Simulation summary

[SG4] SnGe12Si (R3m): calculated HOMO-LUMO gap = 0.000 eV
[HSE06] potassium chromium disulfide (R3m, rhombohedral), chromium-site titanium, substituted fraction x = 1/7: calculated HOMO-LUMO gap = 1.931 eV, total magnetization of the cell = 19 μ_B, largest atomic spin magnetic moment = 3.095 μ_B
[r2SCAN+D3(BJ)] Sn3GeSSe7 (Cm), Sb substituting for Se (site 6 of 7), 1 in 21: calculated HOMO-LUMO gap = 0.000 eV
[DSH] Al3GaAs4 (Cm, monoclinic), neutral aluminum antisite on the arsenic site (site 1 of 8), 32 atoms/cell: calculated HOMO-LUMO gap = 0.000 eV
[SG4] SnGe7Se3Te5 (Pm, monoclinic), tellurium-site sulfur (site 2 of 5), substituted fraction x = 1/10: calculated HOMO-LUMO gap = 0.109 eV
[TASK] hexagonal HoH3O3: calculated HOMO-LUMO gap = 0.000 eV
[DD-RSH-CAM] TaInBaO5 (C2/c, monoclinic), neutral indium antisite on the tantalum site, 32 atoms/cell: calculated HOMO-LUMO gap = 3.813 eV, total magnetization of the cell = 2 μ_B, largest atomic spin magnetic moment = 0.827 μ_B
[MS0] Mo2TiSe2Te4 (P3m1, trigonal), neutral tellurium vacancy defect (site 1 of 4), 36 atoms/cell (remark: doubtful: the moment doesn't fit the electron count, so bands are partly filled on this k-mesh): calculated HOMO-LUMO gap = 0.000 eV
[PBEsol0] ZrO2 (P42/nmc), Re substituting for Zr, 1 in 16: calculated HOMO-LUMO gap = 2.498 eV, total magnetization of the cell = 1 μ_B, largest atomic spin magnetic moment = 0.886 μ_B
[PBEsol] indium antimonide-I, neutral antimony vacancy defect, 32 atoms/cell: calculated HOMO-LUMO gap = 0.000 eV
[r²SCAN] In4PAs3 (P2221, orthorhombic), arsenic-site tin (site 3 of 3), substituted fraction x = 1/12: calculated HOMO-LUMO gap = 0.000 eV
[r²SCAN] Zn3HgTe4 (R3m, rhombohedral), zinc-site aluminum (site 3 of 3), 16.7% Al-doped: calculated HOMO-LUMO gap = 0.000 eV
[HLE16] Mg2TaN3 (C2/c), Si substituting for N (next to 3 Mg and 2 Ta), 1 in 24: calculated HOMO-LUMO gap = 0.514 eV
[AM05] SiGe (P63mc, hexagonal), silicon-site manganese (site 1 of 3), substituted fraction x = 1/18 (remark: doubtful: the moment doesn't fit the electron count, so bands are partly filled on this k-mesh): calculated HOMO-LUMO gap = 0.000 eV
[HSE06+D3(BJ)] trigonal selenium, silver at a substitutional site, 5.56% Ag-doped (remark: doubtful: a missing or small moment may come from starting with too little spin, or none): calculated HOMO-LUMO gap = 0.000 eV
[HSE06] MgGeNb2O8 (Cm, monoclinic), niobium-site tin (site 2 of 2), substituted fraction x = 1/8: calculated HOMO-LUMO gap = 2.495 eV, total magnetization of the cell = 1 μ_B, largest atomic spin magnetic moment = 0.840 μ_B
[rVV10] Pt4ZrS5Se5 (Cm, monoclinic), selenium-site bismuth (site 2 of 5), 20% Bi-doped: calculated HOMO-LUMO gap = 0.000 eV
[GFN1-xTB (tight binding)] GeSi2 (P-4m2, tetragonal), neutral silicon vacancy defect (site 3 of 5), 48 atoms/cell: calculated HOMO-LUMO gap = 0.000 eV
[HSE06] NaLi2AcP2 (P-3m1), Sr substituting for Ac, 25% Sr: calculated HOMO-LUMO gap = 0.000 eV
[MS1] HgCd2S2Te (I-4m2, tetragonal), tellurium-site bismuth, substituted fraction x = 1/5 (remark: doubtful: the moment doesn't fit the electron count, so bands are partly filled on this k-mesh): calculated HOMO-LUMO gap = 0.000 eV
[PBEsol] GaB2P2Sb (P3m1, trigonal), neutral antimony antisite on the boron site (next to 3 P and 1 Sb), 24 atoms/cell: calculated HOMO-LUMO gap = 0.000 eV
[AM05+SOC] GaCuPdO4 (Imma, orthorhombic): calculated HOMO-LUMO gap = 0.140 eV
[HSE06] IGZO (R3m, rhombohedral), gallium-site beryllium, substituted fraction x = 1/4: calculated HOMO-LUMO gap = 1.661 eV, total magnetization of the cell = 1 μ_B, largest atomic spin magnetic moment = 0.699 μ_B
[HSE06] VNaCs2F6 (R-3m, rhombohedral), neutral fluorine vacancy defect (site 1 of 2), 40 atoms/cell: calculated HOMO-LUMO gap = 0.055 eV, total magnetization of the cell = 9 μ_B, largest atomic spin magnetic moment = 2.153 μ_B
[PBEsol+D3(BJ)] Zn2HgTe3 (C2, monoclinic), mercury-site silver, substituted fraction x = 1/4: calculated HOMO-LUMO gap = 0.000 eV
[r2SCAN0] CuAgCs2O4 (Amm2, orthorhombic), neutral copper vacancy defect, 32 atoms/cell: calculated HOMO-LUMO gap = 1.944 eV, total magnetization of the cell = 3 μ_B, largest atomic spin magnetic moment = 0.872 μ_B
[r2SCAN+rVV10] FeNaK2O3 (Cmme, orthorhombic), oxygen-site nitrogen (next to 1 Fe), substituted fraction x = 1/12: calculated HOMO-LUMO gap = 0.644 eV
[OFR2] Ga4Al3N3P4 (Cm): calculated HOMO-LUMO gap = 0.000 eV
[LC-ωPBE] TiZrGe2O8 (Cm, monoclinic), neutral interstitial hydrogen atom, 36 atoms/cell: calculated HOMO-LUMO gap = 7.377 eV, total magnetization of the cell = 1 μ_B, largest atomic spin magnetic moment = 0.724 μ_B
[HSE06] B-vanadium(V) oxide (C2/c, monoclinic), vanadium-site platinum, 8.33% Pt-doped: calculated HOMO-LUMO gap = 1.443 eV, total magnetization of the cell = 1 μ_B, largest atomic spin magnetic moment = 0.553 μ_B
[HSE06] Ga2In5As7 (Cm, monoclinic), gallium-site germanium (site 1 of 2), substituted fraction x = 1/6: calculated HOMO-LUMO gap = 0.000 eV
[HSE06] monoclinic indium vanadate (C2/m, monoclinic), indium-site manganese (site 2 of 2), substituted fraction x = 1/4: calculated HOMO-LUMO gap = 2.515 eV, total magnetization of the cell = 4 μ_B, largest atomic spin magnetic moment = 3.540 μ_B